DFT results

At the optB88-vdW//rev-vdW-DF2 level, the reaction MoH2Cp2(g) + 2 SiH4(g) → MoSi2(s) + 10/3 C2H2(g) + 10/3 CH4(g) (remark: this method missed its lab check, putting depositions too far uphill) shows an electronic reaction energy of 1.61 eV, a reaction free energy with each gas at 1 bar (200 °C) of -0.84 eV, a reaction free energy with each gas at 1 bar (300 °C) of -1.41 eV and a reaction free energy with each gas at 1 bar (400 °C) of -1.99 eV.
According to PBEsol, the band of the Ta-O stretch of OH bonded to Ta (the lower in wavenumber of 2 such; one mode per cell) on amorphous Ta2O5 with 4.7 OH/nm² (1.3 nm² cell) (remark: not checked against measurements; one small patch, and a learned potential made the glass; less sure, as it couples to atoms that were held; rough, from few k-points) has an infrared intensity (per cell, summed over both in-plane directions) of 30 km/mol.